Calculated properties

r²SCAN run on trigonal Co₃AgAl₄ intermetallic [#156] finished: calculated energy gap = 0.00 eV
r²SCAN run on PbAg2GeO4 [I222], at 12 GPa finished: conduction-band effective mass = 0.70 mₑ
r²SCAN run on monoclinic ordered Hf₀.₅Zr₀.₅Nb₂MoC₃ [#6] finished: volume = 12.5 Å³ per atom
SevenNet-l3i5 (machine-learned potential) run on tetragonal palladium nickel silicide PdNi₂Si₂ [#139], at 6 GPa finished: volume = 12.6 Å³ per atom
SevenNet-l3i5 (machine-learned potential) run on tetragonal Zr₄Cr₂IrRh intermetallic [#123] finished: elastic tensor component C44 = 12.30 GPa, νH = 0.441, longitudinal sound velocity vl (polycrystalline) = 4.319 km/s, transverse sound velocity vt of the polycrystalline aggregate = 1.403 km/s, Debye temperature ΘD from the average sound velocity = 181.9 K
r²SCAN+rVV10 run on MnP-type MoAs, [010] axis strained uniaxially by +1.5% finished: volume = 16.2 Å³ per atom
r²SCAN run on tetragonal cadmium indium oxide CdIn₂O₄ [#111] finished: Hill shear modulus = 18.61 GPa, polycrystalline Young's modulus (Hill) = 51.42 GPa, elastic tensor component C11 = 84.45 GPa, elastic tensor component C12 = 76.57 GPa, elastic tensor component C13 = 61.78 GPa
r²SCAN+D3(BJ) run on ZrMoS4 [C2/m] finished: calculated energy gap = 0.00 eV
r²SCAN+rVV10 run on triclinic C₁₂H₁₄MnN₄O₁₄ [#2], at 1 GPa finished: net magnetic moment μ = 0.11 μ_B/atom
DD-RSH-CAM run on rhombohedral nickel iron tantalum oxide Ni₂FeTaO₆ [#146] finished: maximum local spin moment = 4.309 μ_B
OFR2 run on triclinic C₄₈H₂₀I₄ [#2] (remark: doubtful: it includes the strain energy of another functional's geometry) finished: E_form = 0.04 eV per atom
optB88-vdW run on rhombohedral COS [#160], at 3 GPa finished: conduction-band effective mass = 1.52 mₑ
r²SCAN run on tetragonal mercury lead sulfide HgPbS₂ [#115] finished: E_form = -0.30 eV per atom
mBEEF run on CoNi [Pm-3m] finished: electronic DOS in a window of about ±0.2 eV centered on the Fermi energy = 0.966 states/eV per atom, average Fermi velocity = 3.930 10⁵ m/s, spin polarisation of the electronic states near the Fermi level = -68.50 %, maximum local spin moment = 1.984 μ_B [measured: CoNi (Fm-3m): ordered moment 1.8 μB (for Co, neutron diffraction)]
PBEsol run on Heusler Co₂MnGa [#225], [110] axis strained uniaxially by -0.8% finished: orbital magnetic moment of the most magnetic element = 0.017 μ_B, energy difference ΔE with respect to the unstrained lattice = 0.526 meV/atom, uniaxial stress (tension positive) = -1.931 GPa
BEEF-vdW run on tetragonal yttrium copper silicide YCuSi [#129] finished: electronic DOS in a window of about ±0.2 eV centered on the Fermi energy = 0.353 states/eV per atom